Calculations on one Au adatom at the triangular-microfaceted B step of the Ir(111) surface with transition-state theory on r2SCAN+rVV10 (remark: this method missed its lab check on barriers; the program warned about an electronic state; only a scale, as the barrier is under 3 kT) yield an adatom jump rate per path on the terrace at 400 °C of 6.3e+10 s⁻¹.

With transition-state theory on r2SCAN+rVV10, we obtain for one Nb adatom at the triangular-microfaceted B step of the Au(111) surface (remark: this method missed its lab check on barriers; only a scale, as the barrier is under 3 kT) an adatom jump rate per path on the terrace at 400 °C of 1.6e+11 s⁻¹.

With transition-state theory on PBEsol, we obtain for a single Pt adatom at a close-packed step of Rh(100) (remark: the same calculation in r2SCAN+rVV10 missed its lab check on barriers) an adatom jump rate per path on the terrace at 25 °C of 7e-07 s⁻¹, an adatom jump rate per path on the terrace at 100 °C of 0.0037 s⁻¹, an adatom jump rate per path on the terrace at 250 °C of 63 s⁻¹ and an adatom jump rate per path on the terrace at 400 °C of 14000 s⁻¹.

Calculations on a single Zn adatom at a B step (with a triangular microfacet) of Ag(111) with transition-state theory on r2SCAN+rVV10 (remark: this method missed its lab check on barriers; only a scale, as the barrier is under 3 kT) yield an adatom jump rate per path on the terrace at 25 °C of 1.2e+11 s⁻¹, an adatom jump rate per path on the terrace at 100 °C of 2e+11 s⁻¹, an adatom jump rate per path on the terrace at 250 °C of 3.6e+11 s⁻¹ and an adatom jump rate per path on the terrace at 400 °C of 5e+11 s⁻¹.

Calculations on a single Ag adatom at a close-packed step of Pt(100) with transition-state theory on r2SCAN+rVV10 (remark: this method missed its lab check on barriers; the program warned about an electronic state) yield an adatom jump rate per path on the terrace at 25 °C of 1400 s⁻¹, an adatom jump rate per path on the terrace at 100 °C of 99000 s⁻¹, an adatom jump rate per path on the terrace at 250 °C of 1.3e+07 s⁻¹ and an adatom jump rate per path on the terrace at 400 °C of 1.9e+08 s⁻¹.

With transition-state theory on RPBE with PBEsol's prefactor, we obtain for the isolated Ta adatom on Pd(111) at an A step (square microfacet) (remark: the same calculation in r2SCAN+rVV10 missed its lab check on barriers; the adatom is metastable, as it's lower once it enters or rearranges the surface; the slab's magnetism may be an artefact; the prefactor is assumed, and may be tenfold off; only a scale, as the barrier is under 3 kT) an adatom jump rate per path on the terrace at 400 °C of 1.8e+11 s⁻¹.

With transition-state theory on RPBE with PBEsol's prefactor, we obtain for a single Ag adatom at an A step (with a square microfacet) of Zr(0001) (remark: the same calculation in r2SCAN+rVV10 missed its lab check on barriers; the slab's magnetism may be an artefact; only a scale, as the barrier is under 3 kT) an adatom jump rate per path on the terrace at 100 °C of 9.6e+10 s⁻¹, an adatom jump rate per path on the terrace at 250 °C of 2.1e+11 s⁻¹ and an adatom jump rate per path on the terrace at 400 °C of 3.1e+11 s⁻¹.

With transition-state theory on r2SCAN+rVV10, we obtain for the isolated Bi adatom on Zn(0001) at an A step (square microfacet) (remark: this method missed its lab check on barriers) an adatom jump rate per path on the terrace at 25 °C of 2.9e+10 s⁻¹ and an adatom jump rate per path on the terrace at 100 °C of 6.2e+10 s⁻¹.

With transition-state theory on RPBE with r2SCAN+rVV10's prefactor, we obtain for the isolated Ir adatom on Re(0001) at an A step (square microfacet) (remark: the same calculation in r2SCAN+rVV10 missed its lab check on barriers) an adatom jump rate per path on the terrace at 25 °C of 48 s⁻¹, an adatom jump rate per path on the terrace at 100 °C of 7000 s⁻¹, an adatom jump rate per path on the terrace at 250 °C of 2e+06 s⁻¹ and an adatom jump rate per path on the terrace at 400 °C of 4.7e+07 s⁻¹.